According to DD-PBE0 on HSE06 geometries, Sc at an interstitial site (Sc_i) in c-silicon (charge +1, spin 1, about C3v symmetry, nucleus: Sc with 10 Si at 2.50 to 2.82 Å, part of the defect and with the most spin) (remark: the ground state is unsure) has a spin-up minus spin-down electron count in the atom's Voronoi cell of 0.480 electrons. According to DD-PBE0 on HSE06 geometries, Fe at an interstitial site (Fe_i) in β-silicon nitride (space group P6_3/m) (charge 0, spin 1, about S6 symmetry, nucleus: Si with 4 N at 1.73 to 1.74 Å, 5.76 Å from the atom with the most spin, mean of 6 alike) has a spin-up minus spin-down electron count in the atom's Voronoi cell of -0.001 electrons. At the r2SCAN on HSE06 geometries level, a Hf–O defect pair (Hf_Si–O_i) in alpha-quartz silica (space group P3_221) (charge -1, spin 1/2, about C1 symmetry, nucleus: Hf with 5 O at 1.94 to 2.05 Å, part of the defect, 2.04 Å from the atom with the most spin) shows a spin-up minus spin-down electron count in the atom's Voronoi cell of -0.017 electrons. According to DD-PBE0 on HSE06 geometries, a vacant Ge site (Va_Ge) in zinc-blende Si0.5Ge0.5 (space group F-43m) (an ordered alloy, charge -2, spin 1, about D2d symmetry, nucleus: Ge with 4 Si at 2.40 to 2.42 Å, 6.37 Å from the atom with the most spin, mean of 4 alike) (remark: a lower, rearranged state exists; the state is in doubt) has a spin-up minus spin-down electron count in the atom's Voronoi cell of 0.015 electrons. At the r2SCAN on HSE06 geometries level, a N–vacancy defect pair (N_O–Va_O) in hafnium silicate (space group I4_1/amd) (charge +2, spin 1/2, about Cs symmetry, nucleus: O with 1 Si at 1.63 Å and 2 Hf at 2.14 to 2.19 Å, 2.95 Å from the atom with the most spin, mean of 2 alike) shows a spin-up minus spin-down electron count in the atom's Voronoi cell of 0.006 electrons. According to r2SCAN on HSE06 geometries, B on C's site next to B on C's site in 4H-SiC (space group P63mc) (4H polytype, charge +1, spin 1/2, on the quasi-cubic site of C and the quasi-cubic site of C, about C1 symmetry, nucleus: Si with 3 C at 1.88 to 1.89 Å and 1 B at 1.95 Å, 3.46 Å from the atom with the most spin) (remark: probably depends on the cell's size) has a spin-up minus spin-down electron count in the atom's Voronoi cell of 0.012 electrons. According to HSE06, Au at an interstitial site (Au_i) in monoclinic hafnium oxide (charge 0, spin 1/2, about C1 symmetry, nucleus: Hf with 7 O at 2.03 to 2.29 Å, 4.39 Å from the atom with the most spin) (remark: this charge is never the stable one) has a spin-up minus spin-down electron count in the atom's Voronoi cell of 0.012 electrons, an integrated s spin density inside the atomic PAW sphere of 0.001 electrons, a p-orbital spin population in the atom's PAW sphere of 0.001 electrons and a d contribution to the site's PAW-sphere spin magnetisation of 0.012 electrons. According to r2SCAN on HSE06 geometries, a W–vacancy defect pair (W_In–Va_Ga) in IGZO (space group P2/m) (Ga and Zn ordered in rows, charge +2, spin 1, on the In site with 6 O at a mean 2.19 Å, about C1 symmetry, nucleus: Zn with 4 O at 1.92 to 2.00 Å, 4.09 Å from the atom with the most spin) has a spin-up minus spin-down electron count in the atom's Voronoi cell of 0.036 electrons. According to PBEsol on HSE06 geometries, Sn at the Si position (Sn_Si) in sinoite (disilicon dinitride oxide) (charge -1, spin 1/2, about C1 symmetry, nucleus: Si with 1 O at 1.64 Å and 3 N at 1.66 to 1.72 Å, 3.09 Å from the atom with the most spin) (remark: this charge is never the stable one) has a spin-up minus spin-down electron count in the atom's Voronoi cell of 0.007 electrons. At the PBEsol on HSE06 geometries level, an O–vacancy defect pair (O_N–Va_Al) in wurtzite aluminum nitride (space group P6_3mc) (charge +1, spin 3/2, about Cs symmetry, nucleus: Al with 4 N at 1.87 to 1.88 Å, 1.88 Å from the atom with the most spin, mean of 2 alike, the higher in isotropic coupling's size of 2 such) (remark: a state with opposed spins is lower; the ground state is unsure) shows a spin-up minus spin-down electron count in the atom's Voronoi cell of 0.003 electrons.